Compound	Symmetry	Case	Method	Remark	Isotropic ⁶⁹Ga hyperfine coupling a [MHz]	Axial ⁶⁹Ga hyperfine coupling b (A∥ = a + 2b) [MHz]
wurtzite GaN	P6$_{3}$mc	gold substitutional on gallium, charge +1, spin 3/2, about C3v symmetry, nucleus: Ga with 4 N at 1.93 to 1.96 Å, 3.25 Å from the atom with the most spin, mean of 3 alike	PBEsol on HSE06 geometries	the isotropic part lacks core polarization	-11.6	1.11